crystal & functional & length of the reacting W–Br bond in the first reactant [Å] & W-Br Mayer BO (reacting bond, reactant 1) & first reactant's Hirshfeld charge on tungsten [e] & d(Si–Cl) of the reacting bond in the second reactant [Å] & Mayer's bond order for the reacting silicon-chlorine bond in the second-listed reactant & Hirshfeld charge at the Si center of the second reactant [e] \\
\hline
the gas-phase ligand exchange WBr5 + SiH2Cl2 → WBr4Cl + SiH2BrCl & ωB97X-D3(BJ) & 2.39 & 1.20 & 0.39 & 2.04 & 1.18 & 0.35 \\